r2SCAN meta-GGA run on lanthanum rhodium oxide LaRh2O6 (space group P-31m) finished: net moment = 0.33 μB/atom
r2SCAN meta-GGA run on Sc-Rh-Al compound Sc3Rh2Al (space group P4/mmm), (110) surface, film thickness 9.1 Å finished: mean distance to the nearest neighbour = 2.723 Å, distance between the film's outermost nuclei = 7.099 Å, shortest distance between two atoms = 2.600 Å
DFT (PBEsol) run on barium palladium arsenide BaPdAs (space group P-6m2), (11-20) surface, film thickness 8.6 Å finished: surface energy = 0.89 J/m2
DFT-LDA run on magnesium ruthenium boride MgRu2B2 (space group P4/mbm) finished: density of states within about 0.4 eV of the Fermi level = 0.418 states/eV per atom
DFT (PBEsol) run on CsLiTeCl6 (space group P312) finished: calculated widest gap near the Fermi level = 3.079 eV, calculated gap between filled and empty levels = 3.079 eV
HSE06 hybrid DFT run on hexagonal CsVCl3 (space group P63/mmc), (11-20) surface, 7.2 Å film (remark: not the ground state) finished: calculated band gap = 2.99 eV
OFR2 run on IrWO4 (space group I41md) finished: density of states within about 0.4 eV of the Fermi level = 0.460 states/eV per atom
r2SCAN+D3(BJ) run on Re2SSe2Te (space group P-1), ultrathin sheet, number of layers: 1 (remark: doubtful) finished: mean electron mass = 3.91 m_e